DFT results

Calculations on Ag2ScBSe4 (I-4, tetragonal) with r²SCAN yield a hole conductivity effective mass (directional harmonic mean) of 1.669 m₀.

Calculations on GaPO2S2 (P1, triclinic) with WC yield a hole conductivity effective mass (directional harmonic mean) of 1.035 m₀.

Calculations on magnesium copper phosphide (MgCuP) (P4/nmm, tetragonal) with HLE17 yield a hole conductivity effective mass (directional harmonic mean) of 0.217 m₀.

Calculations on SrPH (R3m, rhombohedral) with PBEsol+D3 yield a hole conductivity effective mass (directional harmonic mean) of 0.284 m₀, a G_Hill of 25.94 GPa, a polycrystalline Young's modulus (Hill) of 64.76 GPa, a C11 of 78.73 GPa and a C12 of 28.12 GPa.

With HSE06, we obtain for strontium palladium oxide (Sr2PdO4) (Cmmm, orthorhombic) (remark: doubtful) a hole conductivity effective mass (directional harmonic mean) of 1.300 m₀.

Calculations on calcium bismuth sulfide (CaBiS3) (C2/m, monoclinic) with PBEsol yield a hole conductivity effective mass (directional harmonic mean) of 0.381 m₀.

With r²SCAN+D3(BJ), we obtain for CsLiOsO4 (I-4) (remark: doubtful) a hole conductivity effective mass (directional harmonic mean) of 8.915 m₀.

Calculations on AgZn2GaS4 (I-42m) with mTASK yield a hole conductivity effective mass (directional harmonic mean) of 0.921 m₀.

With r²SCAN, we obtain for Tl2Se5 (I4/m) a hole conductivity effective mass (directional harmonic mean) of 0.608 m₀, a G_Hill of 13.82 GPa, a polycrystalline Young's modulus (Hill) of 33.68 GPa, a C11 of 41.36 GPa and a C12 of -0.73 GPa.

With rVV10, we obtain for Ge4F4IBr3 (Cm, monoclinic) a hole conductivity effective mass (directional harmonic mean) of 2.176 m₀, a G_Hill of 9.65 GPa, a polycrystalline Young's modulus (Hill) of 24.43 GPa, a largest normal-mode wavenumber at the simulation cell's Brillouin-zone center of 424.4 cm^-1 and a Hill-averaged Poisson ratio of 0.265.

Calculations on Rb2CaPbO4 (P2/m) with optB88-vdW yield a hole conductivity effective mass (directional harmonic mean) of 1.497 m₀.

Calculations on CaCu2SeS (C2/m) with r²SCAN yield a hole conductivity effective mass (directional harmonic mean) of 0.387 m₀, a largest normal-mode wavenumber at the simulation cell's Brillouin-zone center of 285.2 cm^-1 and an enthalpy of mixing ΔH_mix from the P-3m1 end members CaCu2S2 and CaCu2Se2 of 2.901 meV/atom.

Calculations on ordered Zr0.5Ti0.5SSe (P3m1, trigonal) with r²SCAN+rVV10 yield a hole conductivity effective mass (directional harmonic mean) of 0.192 m₀.

With TASK, we obtain for yttrium scandium gallium nitride (YScGaN3) (P3m1, trigonal) a hole conductivity effective mass (directional harmonic mean) of 0.707 m₀.

Calculations on ScSb2Se4Br (C2/m) with PBEsol yield a hole conductivity effective mass (directional harmonic mean) of 0.486 m₀, a G_Hill of 15.23 GPa, a polycrystalline Young's modulus (Hill) of 37.85 GPa, a largest normal-mode wavenumber at the simulation cell's Brillouin-zone center of 252.5 cm^-1, a Hill-averaged Poisson ratio of 0.243 and a polycrystalline P-wave velocity of 2.843 km/s.

Calculations on Zr3As2O3 (Cmcm, orthorhombic) with r²SCAN yield a hole conductivity effective mass (directional harmonic mean) of 0.760 m₀.

Calculations on Ca3PbO5 (P-43m) with r²SCAN+rVV10 yield a hole conductivity effective mass (directional harmonic mean) of 1.715 m₀.

With optB88-vdW, we obtain for rubidium lithium magnesium chloride (RbLiMgCl4) (I4mm, tetragonal) a hole conductivity effective mass (directional harmonic mean) of 1.258 m₀.

With EV93, we obtain for BaGeF4 (Amm2, orthorhombic) (remark: doubtful) a hole conductivity effective mass (directional harmonic mean) of 2.642 m₀.

Calculations on Ga2SSe2 (Cm, monoclinic) with r²SCAN yield a hole conductivity effective mass (directional harmonic mean) of 0.821 m₀.

Calculations on In3BP4 (Amm2, orthorhombic) with v2-sregTM (remark: doubtful: the gap is so narrow that the bands may be inverted) yield a hole conductivity effective mass (directional harmonic mean) of 0.116 m₀.

With SCAN, we obtain for distrontium germanide (Sr2Ge) (Fm-3m, cubic) a hole conductivity effective mass (directional harmonic mean) of 0.611 m₀.

With AM05, we obtain for CdSiF6 (R-3, rhombohedral) (remark: doubtful) a hole conductivity effective mass (directional harmonic mean) of 2.586 m₀.

With BEEF-vdW, we obtain for BaSnO2 (Pmmn) a hole conductivity effective mass (directional harmonic mean) of 2.098 m₀.

With HSE06+D3(BJ), we obtain for ordered BiSbSTe1.5Se0.5 (Cm, monoclinic) a hole conductivity effective mass (directional harmonic mean) of 0.067 m₀ and an enthalpy of mixing ΔH_mix from the C2/m end members BiSbSTe2 and BiSbSSe2 of 9.949 meV/atom.

With r²SCAN+rVV10, we obtain for InGa2AlSb4 (P-42m) a hole conductivity effective mass (directional harmonic mean) of 0.094 m₀.

With N12, we obtain for Al3As2P (Imm2, orthorhombic) a hole conductivity effective mass (directional harmonic mean) of 0.323 m₀, a G_Hill of 45.39 GPa, a polycrystalline Young's modulus (Hill) of 114.8 GPa, a Hill-averaged Poisson ratio of 0.264 and an empirical Vickers hardness estimate of 6.854 GPa.

Calculations on magnesium antimonate (MgSb2O6) (C2/m, monoclinic) with r²SCAN (remark: doubtful) yield a hole conductivity effective mass (directional harmonic mean) of 3.938 m₀.

Calculations on magnesium beryllium selenide (MgBeSe2) (I-42d, tetragonal) with r²SCAN yield a hole conductivity effective mass (directional harmonic mean) of 0.573 m₀, a G_Hill of 30.24 GPa, a polycrystalline Young's modulus (Hill) of 78.30 GPa, a C11 of 97.49 GPa and a C12 of 48.78 GPa.

Calculations on magnesium orthogermanate (Mg2GeO4) (Imma, orthorhombic) with PBEsol (remark: doubtful) yield a hole conductivity effective mass (directional harmonic mean) of 3.120 m₀.

Calculations on Pt4Ge4TeS3 (R3) with PBEsol yield a hole conductivity effective mass (directional harmonic mean) of 0.285 m₀, a G_Hill of 76.31 GPa, a polycrystalline Young's modulus (Hill) of 194.4 GPa, a largest normal-mode wavenumber at the simulation cell's Brillouin-zone center of 320.7 cm^-1, an enthalpy of mixing ΔH_mix from the P213 end members PtGeTe and PtGeS of 52.14 meV/atom and a Hill-averaged Poisson ratio of 0.274.

Calculations on Rb2ZnCl2Br2 (I4/mmm, tetragonal) with HSE06 (remark: doubtful) yield a hole conductivity effective mass (directional harmonic mean) of 1.999 m₀.